Calculated properties

When Pd5In (P4/mmm, #123) is calculated with HSE (remark: without LO-TO splitting), the highest-frequency Γ mode without LO–TO splitting is 187 cm⁻¹.
When PbBe3TeSSe2 (Cm, #8) is calculated with GGA-PBEsol (remark: without LO-TO splitting), the highest-frequency Γ mode without LO–TO splitting is 495 cm⁻¹.
When Ba2AuAs (Fm-3m, #225) is calculated with GGA-PBEsol (remark: without LO-TO splitting), the highest-frequency Γ mode without LO–TO splitting is 107 cm⁻¹.
When Ga4NP2As (I-42m) is calculated with HSE (remark: without LO-TO splitting), the highest-frequency Γ mode without LO–TO splitting is 555 cm⁻¹.
When Ruddlesden-Popper Ba2SnO4 (+4.5% shear deformation between [001] and [100]) is calculated with GGA-PBEsol (remark: without LO-TO splitting), the highest-frequency Γ mode without LO–TO splitting is 601 cm⁻¹.
We ran MACE-MPA-0 (machine-learned potential) on LaIn2NC2 (P-3m1) (remark: without LO-TO splitting) and found that its highest-frequency Γ mode without LO–TO splitting is 408 cm⁻¹.
We ran PET-MAD-S 1.6 (machine-learned potential) on La3RhAl3Ge2 (P-62m) (remark: without LO-TO splitting) and found that its highest-frequency Γ mode without LO–TO splitting is 290 cm⁻¹.
We ran CHGNet 0.3.0+D3(BJ) (machine-learned potential) on chalcopyrite CuGaSe2 (remark: without LO-TO splitting) and found that its highest-frequency Γ mode without LO–TO splitting is 199 cm⁻¹. Experiment gives CuGaSe2 (I-42d) a highest zone-centre phonon of 273 cm⁻¹ (chalcopyrite, single crystal, E mode, Raman).
We ran HSE on Cu2Al3 (P-3m1, #164) (+1.2% shear deformation between [11-20] and [0001]) (remark: without LO-TO splitting) and found that its highest-frequency Γ mode without LO–TO splitting is 348 cm⁻¹.
When Ti2Hf5C7 (R3m, #160) is calculated with GGA-PBEsol (remark: without LO-TO splitting), the highest-frequency Γ mode without LO–TO splitting is 726 cm⁻¹.
We ran PET-OMat-S (machine-learned potential) on Mo2Cr3Fe (R-3m, #166) (remark: without LO-TO splitting) and found that its highest-frequency Γ mode without LO–TO splitting is 374 cm⁻¹.
We ran GFN1-xTB (tight binding) on NbMoS3Se (P3m1, #156) (+1.5% strain along the [11-20] axis, no transverse cell relaxation) (remark: doubtful: it relaxed to a cell whose proportions differ from the given one's by over 8%; without LO-TO splitting) and found that its highest-frequency Γ mode without LO–TO splitting is 362 cm⁻¹.
We ran GGA-PBEsol on NiRhAl2 (R3m) (remark: without LO-TO splitting) and found that its highest-frequency Γ mode without LO–TO splitting is 385 cm⁻¹.
When Nb3Mo3PtAl (Pmm2, #25) is calculated with PET-OMat-S (machine-learned potential) (remark: without LO-TO splitting), the highest-frequency Γ mode without LO–TO splitting is 321 cm⁻¹.
We ran r²SCAN on MgGa2Ge (P4/mmm, #123) (remark: doubtful: it relaxed to a cell whose proportions differ from the given one's by over 8%; without LO-TO splitting) and found that its highest-frequency Γ mode without LO–TO splitting is 239 cm⁻¹.
When In3AlSb4 (Pm) (on the lattice of Ga3AlSb4) is calculated with GGA-PBEsol (remark: without LO-TO splitting), the highest-frequency Γ mode without LO–TO splitting is 370 cm⁻¹.